Simulation summary

Compound & Symmetry & System & Theory & Remark & Typical nearest-neighbour Ti–Ti separation [Å] & Typical nearest-neighbor distance from Ti to Si [Å] & Typical nearest-neighbour Si–Si separation [Å] \\
\hline
TiSi$_2$ (titanium disilicide) & No. 70 & random distribution of silicon vacancies, 11.9 per 100 lattice sites, or 18% of the Si sites & PBEsol & the lattice partly rebuilt itself on relaxing; a cell changed shape, which a film might not allow; not fully relaxed & 2.95 & 2.51 & 2.47 \\